Calculated properties

polar Pca2₁ Hf$_{0.5}$Zr$_{0.5}$O$_{2}$ containing Sr on 6.25% of cation sites together with compensating O-site vacancies on 3.12% of O sites, in-plane lattice fixed to the polar phase's (111) plane at +2% biaxial strain, most stable orientation of this phase, one Hf$_{15}$Zr$_{15}$Sr$_{2}$O$_{62}$ special quasirandom structure | r2SCAN+rVV10 (remark: the best-oriented polar phase is strongly distorted) | effective coordination number of Sr: 6.9 | mean bond length of Sr: 2.502 Å | effective coordination number of Hf: 6.5 | mean bond length of Hf: 2.128 Å | effective coordination number of Zr: 6.4 | mean bond length of Zr: 2.144 Å